Crystal & Space group & Theory & Remark & Enthalpy of mixing ΔH$_{mix}$ from the P$\bar{3}$m1 end members Ba$_2$Au and Sr$_2$Au [meV atom⁻¹] \\
\hline
BaSrAu & P2/m, no. 10 & r2SCAN+SOC & doubtful & 3.402 \\